{"compound": "RuCp2 adsorbed on Si(100)-(2×1), with one F on each dimer atom", "system": "coverage 0.85 × 10¹⁴ cm⁻², molecular state", "method": "r²SCAN+rVV10", "remark": "the gap nearly closes, so it's sensitive to the cell and method", "shortest adsorbate-surface Ru(ads)···F(surf) contact (non-bonded) [angstrom]": 3.57}